Simulation summary

rev-vdW-DF2 predicts that an ordered monolayer of the aminosilane C15H35NOSi (O-H* + R-SiMe2(NMe2) → O-SiMe2R* + HNMe2, R = 11-hydroxyundecyl) on β-Si3N4(0001) terminated with 6.0 OH nm⁻² and 6.0 NH nm⁻² (areal density 2 nm⁻², 1-molecule supercell) has a N_gauche in the tails of 0 per cell, a mean molecule–substrate bond count of 1 per molecule and an adsorbate–surface Si–O bond length of 1.68 Å.
rev-vdW-DF2 gives an ordered monolayer of the phosphonic acid C11H25O4P (R-PO(OH)2 → RPO3H* + H*, R = 11-hydroxyundecyl, H* on a surface anion) on bare AlN(10-10) (2.59 molecules per nm², 2 per cell) (remark: protons moved, so the layer isn't quite the equation's product) a N_gauche in the tails of 2 per cell, a mean molecule–substrate bond count of 2 per molecule and an avg. bond length, adsorbate O to substrate Al of 1.77 Å.
rev-vdW-DF2 predicts that an ordered monolayer of the sulfonic acid C12H26O3S (R-SO3H → RSO3* + ½ H2, R = dodecyl) on clean silver (111) surface (areal density 4.63 nm⁻², 1-molecule supercell) has a N_gauche in the tails of 0 per cell, a mean molecule–substrate bond count of 3 per molecule and an avg. bond length, adsorbate O to substrate Ag of 2.31 Å.
rev-vdW-DF2 predicts that an ordered monolayer of the thiol C8H18S (R-SH → RS* + ½ H2, R = octyl) on clean copper (110) surface (areal density 5.58 nm⁻², 1-molecule supercell) (remark: without the metal adatoms that real thiolates bind) has a N_gauche in the tails of 0 per cell, a mean molecule–substrate bond count of 2 per molecule and an avg. bond length, adsorbate S to substrate Cu of 2.24 Å.
rev-vdW-DF2 gives an ordered monolayer of the amine C12H27N (R-NH2 → RNH2*, R = dodecyl) on bare (001) face of tetragonal W2N adopting the β-Mo2N structure (areal density 3.64 nm⁻², 2-molecule supercell) a N_gauche in the tails of 0 per cell, a mean molecule–substrate bond count of 1 per molecule and an avg. bond length, adsorbate N to substrate W of 2.26 Å.
rev-vdW-DF2 gives an ordered monolayer of the amine C10H6F17N (R-NH2 → RNH2*, R = 1H,1H,2H,2H-perfluorodecyl) on clean (10-10) facet of GaN (areal density 2.43 nm⁻², 2-molecule supercell) (remark: protons moved, so the layer isn't quite the equation's product) a N_gauche in the tails of 0 per cell, a mean molecule–substrate bond count of 1 per molecule and an avg. bond length, adsorbate N to substrate Ga of 1.88 Å.
rev-vdW-DF2 gives an ordered monolayer of the phosphonic acid C4H11O3P (R-PO(OH)2 → RPO3H* + ½ H2, R = butyl) on clean Ta-terminated θ-TaN(0001) (areal density 3.84 nm⁻², 2-molecule supercell) (remark: a head's P has sunk onto the metal, so it's no plain phosphonate; a proton has passed between the heads, so the equation gives their average form) a N_gauche in the tails of 0 per cell, a mean molecule–substrate bond count of 3 per molecule and an avg. bond length, adsorbate O to substrate Ta of 2.12 Å.
rev-vdW-DF2 gives an ordered monolayer of the thiol C11H24OS (R-SH → RS* + ½ H2, R = 11-hydroxyundecyl) on clean iridium (111) surface (areal density 3.93 nm⁻², 1-molecule supercell) a N_gauche in the tails of 0 per cell, a mean molecule–substrate bond count of 3 per molecule and an avg. bond length, adsorbate S to substrate Ir of 2.56 Å.